Calculated properties

crystal  case  theory  remark  infrared intensity per cell for polarization perpendicular to the surface [km/mol]
SiO₂(101) (α-cristobalite, 4.9 single silanols/nm²)  band of the C-H stretch of CH2 bonded to C and N (the higher in wavenumber of 2 such; 7 modes per cell) at the reacting site after the step O-H* + Hf(NEt2)4 → O-Hf(NEt2)3* + HNEt2, 1.6 nm² cell  rev-vdW-DF2  not checked against measurements; the product may have lower forms  13